Computed values

FeBiO (iron bismuth oxide) in R-3m
functional: r²SCAN
length of lattice vector a: 3.386 Å
unit-cell edge length c: 32.51 Å
ρ: 8.671 g/cm3
average nearest-neighbor distance: 2.409 Å